DFT results

r2SCAN + transition-state theory run on a-InGaZnO4 with interstitial H, S6 (168-atom structural model) (remark: a learned potential made the glass; not checked against measurements) finished: ratio of proton to deuteron diffusivity at 100 °C = 3.8, ratio of proton to deuteron diffusivity at 200 °C = 2.6, ratio of proton to deuteron diffusivity at 300 °C = 2.0, ratio of proton to deuteron diffusivity at 400 °C = 1.8